Computed values

| compound | symmetry | system | method | remark | result |
|---|---|---|---|---|---|
| Ti2CN | No. 166 | Zr_Ti center, substituted fraction x = 1/14 | PET-OMat-S (machine-learned potential) | - | substitution energy E_sub 0.39 eV |
| In2Te5 | Cmc21 | - | PET-MAD-S 1.6+D3(BJ) (machine-learned potential) | - | lowest optical phonon frequency at Γ (imaginary shown as negative) 16.33 cm⁻¹ |
| GeCSi10 | No. 1 | neutral Vac_Si center (site 3 of 10), 36-site supercell, all Δμ = 0 relative to the elemental phases | GGA-PBE | - | ΔE_f 2.72 eV |
| W3GeSi5 | No. 42 | neutral Vac_W center (next to 3 Ge and 7 Si), 27-site supercell, all Δμ = 0 relative to the elemental phases | r²SCAN | - | ΔE_f 2.82 eV |
| Cd2As2O7 | - | film with its surfaces parallel to the (110) planes, t ≈ 11 Å, outermost O atoms replaced with Se | r²SCAN | - | calculated lowest direct bandgap 2.090 eV |
| hexagonal La2O3 | P-3m1 | F substituting for O (6-fold site), under +1.5% of biaxial strain in the (0001) plane, 1 in 18 | GGA-PBEsol | - | cell length a 3.963 Å; cell parameter along the c axis 5.930 Å; ⟨d_NN⟩ (dopant site, 6-fold coordination) 2.806 Å; relative variation of the volume per atom -0.180 % |
| SnNbVS6 | No. 8 | neutral Va_S center (next to 2 Sn and 1 V), 27-site supercell, all Δμ = 0 relative to the elemental phases | DFT-LDA | doubtful: it includes the strain energy of another functional's geometry | ΔE_f 1.02 eV |
| Ru2CoCu | No. 47 | (110)-oriented surface, 8.4-Å-thick slab | GGA-PBEsol | doubtful | average nearest-neighbour interatomic distance 2.469 Å; slab thickness d between the centres of the outermost atoms 6.509 Å; minimum nearest-neighbour distance 2.422 Å |
| GaP | No. 119 | Se_P center, (001)-oriented, in-plane biaxial strain of +2.4%, 1 of 16 sites doped | DFT-LDA | - | substitution energy E_sub 0.45 eV |
| GaAlPSb | No. 160 | neutral Vac_Sb center, 28-site supercell, all Δμ = 0 relative to the elemental phases | SevenNet-l3i5 (machine-learned potential) | - | ΔE_f 1.73 eV |
| MoFeAl | I4mm | - | GGA-PBEsol | - | DOS within ~0.2 eV of E_F 0.729 states/eV per atom; average band velocity magnitude at E_F 2.927 10⁵ m/s; shear modulus (VRH average) 114.0 GPa; E_VRH 290.9 GPa; elastic tensor component C11 348.9 GPa; elastic tensor component C12 126.4 GPa |
| TaW2Mo2N5 | P3m1 | - | r²SCAN+SOC | - | DOS within ~0.4 eV of E_F 0.471 states/eV per atom |